- CaAs2P(100) (space group P-1, no. 2): r2SCAN+rVV10 VBM depth below vacuum 3.7 eV
- TaBa2O4 (space group I4/mmm, no. 139), ISPIN = 1: r²SCAN density ρ 7.69 g cm⁻³, cohesive energy 6.37 eV/atom, DOS at the Fermi level 0.288 per eV per atom
- Y4BCl5 (space group C2/m, no. 12): r2SCAN+rVV10 volume 24 Å³/atom
- Cr7PtMn16O32 (space group P-1, no. 2): HSE E_form -2.0 eV/atom
- HgLi2SiO4 (space group I-42m, no. 121): r²SCAN density ρ 5.75 g cm⁻³, energy relative to the most stable decomposition products 22 meV per atom, cohesive energy 4.59 eV/atom
- Zn2SiO4 (space group I-42d), (110) surface: r²SCAN (remark: about 1.9 eV less on a face of like energy) electron affinity χ from a semilocal functional 5.26 eV, VBM depth below vacuum (semi-local functional) 8.67 eV
- ReV7Ti4O28 (space group R3, no. 146): HSE calculated energy band gap 0.9 eV
- ordered HgSe0.2S0.8(10-11) (space group R3m, no. 160): r2SCAN+rVV10 γ_surf 0.4 J/m²
- Ti3Ni7 (space group C2/m), interstitial P: r²SCAN (remark: with the framework broken) binding energy of a single interstitial P atom -0.05 eV
- CdEu3O(100) (space group Pm-3m, no. 221): r²SCAN γ_surf 0.6 J/m²
- 3C-germanium carbide: HSE calculated direct gap Eg^dir 4.54 eV
- BiAu2Er5 (space group I4/mcm, no. 140): r2SCAN+rVV10 elongation of the equilibrium morphology 1, particle flatness (Wulff model) 1.18, relative area of the most exposed facet family in the Wulff construction 16 %, average surface energy of the equilibrium crystal shape 1.31 J/m², energy of formation for a particle 5 nanometres in size -0.566 eV/atom, ECS sphericity 0.97